Simulation summary

compound	symmetry	system	theory	remark	heat of formation [eV/atom]
Mo4Au	Fmmm	-	PET-OMat-S (machine-learned potential)	-	0.12
monoclinic Ag₂F₁₄Ti₂Zn	C2/m	-	PBEsol	-	-2.48
SnTiPtSe6	P-31c	-	r2SCAN+D3(BJ)	-	-0.66
trigonal Br₆GeMn₂	P3̄1c	-	MACE-MPA-0 (machine-learned potential)	doubtful: it includes the strain energy of another functional's geometry	-0.89
trigonal AsCaO₆Sb	P312	-	r²SCAN	-	-2.04
monoclinic AuSb₃Sn₂	Cm	Cm atomic arrangement	optB88-vdW	doubtful: it includes the strain energy of another functional's geometry	0.11
tetragonal BaHLiO	P4/nmm	-	HSE06	doubtful: it includes the strain energy of another functional's geometry	-1.58
rock-salt CGe	Fm3̄m	-	optB88-vdW	doubtful: it includes the strain energy of another functional's geometry	1.22